{"compound": "the reaction MoO(CH2CHCH2)* → MoO* + CH2CHCH2* on Mo(321)", "method": "harmonic transition-state theory on r²SCAN+rVV10//rev-vdW-DF2", "remark": "the same calculation in rev-vdW-DF2 missed its lab check on barriers", "log10(k1/s⁻¹), forward step, T = 200 °C": 7.8, "log10(k1/s⁻¹), forward step, T = 300 °C": 8.7, "log10(k1/s⁻¹), forward step, T = 400 °C": 9.4, "log10 of the reverse reaction rate per site in s⁻¹ at unit coverages and 300 °C": 5.3}
{"compound": "surface reaction CH₂CHCHCH₂O_ads → CH₂CHCHCH₂_ads + O_ads on single-crystal Ru(101̄1)", "method": "harmonic transition-state theory on optB88-vdW//rev-vdW-DF2", "remark": "the same calculation in rev-vdW-DF2 missed its lab check on barriers", "log10(k1/s⁻¹), forward step, T = 200 °C": 6.2, "log10(k1/s⁻¹), forward step, T = 300 °C": 7.6, "log10(k1/s⁻¹), forward step, T = 400 °C": 8.6, "log10 of the reverse reaction rate per site in s⁻¹ at unit coverages and 300 °C": -0.2}